First-principles data

r2SCAN+U gives Sr₂VO(AsO₄)₂ in Cc a mean electron mass of 3.50 m_e.
r2SCAN gives BaPt2SnAs in P21/m a states at the Fermi level of 0.39 per eV per atom.